{"compound": "NiP2Se6", "space_group": "C2", "method": "r2SCAN+rVV10 shifted to the HSE06 gap", "static index of refraction (electronic only)": 3.93, "high-frequency relative permittivity": 15.4, "index of refraction at 589 nm": 2.16, "static electronic birefringence": 0.866, "Δn(589 nm)": 0.498, "lowest photon energy with direct absorption coefficient α_dir ≥ 1 μm⁻¹ [eV]": 0.94}
{"compound": "Ag3As2Fr3", "space_group": "#166", "method": "r2SCAN+rVV10 shifted to the HSE06 gap", "static index of refraction (electronic only)": 2.68, "high-frequency relative permittivity": 7.20, "index of refraction at 589 nm": 3.28, "static electronic birefringence": 0.026, "Δn(589 nm)": 0.102, "lowest photon energy with direct absorption coefficient α_dir ≥ 1 μm⁻¹ [eV]": 2.03}
{"compound": "Cl6KLi2Sb", "space_group": "#148", "method": "r2SCAN+rVV10 shifted to the HSE06 gap", "static index of refraction (electronic only)": 1.83, "high-frequency relative permittivity": 3.34, "index of refraction at 589 nm": 1.89, "static electronic birefringence": 0.045, "Δn(589 nm)": 0.049, "νd": 18}
{"compound": "AgCdF6Sr", "space_group": "#5", "method": "r2SCAN shifted to the HSE06 gap", "static index of refraction (electronic only)": 1.53, "high-frequency relative permittivity": 2.34, "index of refraction at 589 nm": 1.55, "static electronic birefringence": 0.115, "Δn(589 nm)": 0.135, "νd": 28}
{"compound": "AlBi2IS4", "space_group": "#12", "method": "r2SCAN+rVV10 shifted to the HSE06 gap", "static index of refraction (electronic only)": 2.95, "high-frequency relative permittivity": 8.72, "index of refraction at 589 nm": 3.32, "static electronic birefringence": 0.308, "Δn(589 nm)": 0.421, "lowest photon energy with direct absorption coefficient α_dir ≥ 1 μm⁻¹ [eV]": 2.35}
{"compound": "Ca6K2O15Si4", "space_group": "#13", "method": "r2SCAN shifted to the HSE06 gap", "static index of refraction (electronic only)": 1.68, "high-frequency relative permittivity": 2.84, "index of refraction at 589 nm": 1.70, "static electronic birefringence": 0.007, "Δn(589 nm)": 0.007, "νd": 62}
{"compound": "Ce2Cs2S6U", "space_group": "#12", "method": "r2SCAN+rVV10 shifted to the HSE06 gap", "static index of refraction (electronic only)": 2.00, "high-frequency relative permittivity": 4.00, "index of refraction at 589 nm": 2.08, "static electronic birefringence": 0.160, "Δn(589 nm)": 0.227, "lowest photon energy with direct absorption coefficient α_dir ≥ 1 μm⁻¹ [eV]": 2.67}
{"compound": "LiNaS3Ti", "space_group": "#11", "method": "r2SCAN shifted to the HSE06 gap", "static index of refraction (electronic only)": 2.65, "high-frequency relative permittivity": 7.05, "index of refraction at 589 nm": 3.43, "static electronic birefringence": 0.384, "Δn(589 nm)": 1.398, "lowest photon energy with direct absorption coefficient α_dir ≥ 1 μm⁻¹ [eV]": 1.86}
{"compound": "Br4Cu2Mg", "space_group": "#121", "method": "r2SCAN+rVV10 shifted to the HSE06 gap", "static index of refraction (electronic only)": 1.92, "high-frequency relative permittivity": 3.68, "index of refraction at 589 nm": 1.97, "static electronic birefringence": 0.020, "Δn(589 nm)": 0.026, "νd": 24}
{"compound": "Br5Ca4P", "space_group": "#12", "method": "r2SCAN+rVV10 shifted to the HSE06 gap", "static index of refraction (electronic only)": 1.96, "high-frequency relative permittivity": 3.86, "index of refraction at 589 nm": 2.05, "static electronic birefringence": 0.032, "Δn(589 nm)": 0.055, "νd": 13}
{"compound": "F6Hg3O2Zr", "space_group": "#164", "method": "r2SCAN+rVV10 shifted to the HSE06 gap", "static index of refraction (electronic only)": 1.71, "high-frequency relative permittivity": 2.91, "index of refraction at 589 nm": 1.73, "static electronic birefringence": 0.141, "Δn(589 nm)": 0.157, "νd": 34}
{"compound": "AlBa2BiO6", "space_group": "#225", "method": "r2SCAN shifted to the HSE06 gap", "static index of refraction (electronic only)": 2.21, "high-frequency relative permittivity": 4.88, "index of refraction at 589 nm": 2.29, "lowest photon energy with direct absorption coefficient α_dir ≥ 1 μm⁻¹ [eV]": 1.60, "calculated excess of the optical onset over the energy gap [eV]": 0.41, "lowest photon energy with direct absorption coefficient α_dir ≥ 10 μm⁻¹ [eV]": 2.96}
{"compound": "Cl6RbTl2Y", "space_group": "#146", "method": "r2SCAN+rVV10 shifted to the HSE06 gap", "static index of refraction (electronic only)": 1.79, "high-frequency relative permittivity": 3.22, "index of refraction at 589 nm": 1.83, "static electronic birefringence": 0.028, "Δn(589 nm)": 0.031, "νd": 29}
{"compound": "Cs3F9Na2V", "space_group": "#12", "method": "r2SCAN+U shifted to the HSE06 gap", "static index of refraction (electronic only)": 1.52, "high-frequency relative permittivity": 2.30, "index of refraction at 589 nm": 1.53, "static electronic birefringence": 0.010, "Δn(589 nm)": 0.011, "νd": 57}
{"compound": "CmWN3", "space_group": "#40", "method": "r2SCAN shifted to the HSE06 gap", "static index of refraction (electronic only)": 2.69, "high-frequency relative permittivity": 7.23, "index of refraction at 589 nm": 2.89, "static electronic birefringence": 0.121, "Δn(589 nm)": 0.141, "lowest photon energy with direct absorption coefficient α_dir ≥ 1 μm⁻¹ [eV]": 2.73}
{"compound": "AuF2Li", "space_group": "#166", "method": "r2SCAN shifted to the HSE06 gap", "static index of refraction (electronic only)": 2.27, "high-frequency relative permittivity": 5.13, "index of refraction at 589 nm": 2.46, "static electronic birefringence": 0.524, "Δn(589 nm)": 0.728, "lowest photon energy with direct absorption coefficient α_dir ≥ 1 μm⁻¹ [eV]": 3.54}